α-quartz GeO2 [P3121], vacancy of O next to a vacancy of O, charge +2; r²SCAN (remark: such values missed their lab check; an unsure alignment); initial-state shift in Ge 2p core-electron binding energy (ΔCEBE) from its perfect-crystal value, for a single atom 7.3 Å from the defect center: 1.31 eV; initial-state shift in Ge 2p core-electron binding energy (ΔCEBE) from its perfect-crystal value, for a single atom 7.4 Å from the defect center: 1.27 eV